First-principles data

formula & space group & case & theory & result \\
\hline
Ti2Ga2Al5 & I4/mmm & (001) surface & the study of adsorption in HSE06+D4 (starting from r2SCAN's structures) & Cl adsorption energy (HSE06+D4) -1.23 eV \\
(0001)-oriented LiTi2Ta2N5 surface & R-3m & - & the study of adsorption in HSE06+D4 (starting from r2SCAN's structures) & Cl adsorption energy (HSE06+D4) -0.77 eV \\
(111)-oriented NiBeP surface & F-43m & - & the study of adsorption in HSE06+D4 (starting from r2SCAN's structures) & Cl adsorption energy (HSE06+D4) -1.27 eV; energy of adsorption of OH from the D4-corrected HSE06 hybrid functional -0.68 eV; HSE06+D4 adsorption energy difference ΔE_Cl* − ΔE_OH* -0.60 eV \\
(010)-oriented Li9Ti20N30 surface & C2/m & - & the study of adsorption in HSE06+D4 (starting from r2SCAN's structures) & Cl adsorption energy (HSE06+D4) -3.16 eV \\
TiGeSb & P4/nmm & (001) surface & the study of adsorption in HSE06+D4 (starting from r2SCAN's structures) & Cl adsorption energy (HSE06+D4) -0.77 eV \\
(10-10)-oriented Ti2GeN surface & P63/mmc & - & the study of adsorption in HSE06+D4 (starting from r2SCAN's structures) & Cl adsorption energy (HSE06+D4) -1.84 eV \\
(0001)-oriented ZnAl surface & R-3m & - & the study of adsorption in HSE06+D4 (starting from r2SCAN's structures) & Cl adsorption energy (HSE06+D4) -0.85 eV \\
Zn5Al9 & R-3m & (0001) surface & the study of adsorption in HSE06+D4 (starting from r2SCAN's structures) & Cl adsorption energy (HSE06+D4) -0.95 eV \\